Compound & Symmetry & System & Theory & Remark & Surface energy σ [J m-2] \\
\hline
scandium digermanide (0 4 1) & Cmcm, orthorhombic & - & DFT (LDA) & - & 1.46 \\
Hf3Si2 & P4/mbm & (310) surface & r²SCAN+rVV10 & - & 2.54 \\
InMgF$_5$ (2 0 $\bar{3}$) & C2/c, monoclinic & - & DFT (r2SCAN) & perhaps lowered by a distortion & 0.29 \\
AgCuAl2Te4 & I-4 & (110) surface & DFT (r2SCAN) & - & 0.47 \\
Ag2GeS3 & Cmc21 & (100) surface & DFT (r2SCAN) & - & 0.17 \\
ErNiRh2B & P4/mmm & (001) surface, no spin & DFT (r2SCAN) & - & 2.31 \\
Bi$_4$Ba$_8$O$_3$ (1 1 $\bar{2}$) & C2, monoclinic & - & r²SCAN+rVV10 & may be polar & 0.48 \\
ZnPd$_2$ (0 1 2) & Pnma, orthorhombic & - & DFT (r2SCAN) & - & 1.59 \\